Computed values

[r2SCAN] Mn3Zn5 in Cmmm: E_FM − E_min (minimum over collinear and non-collinear orders) = 1 meV per magnetic atom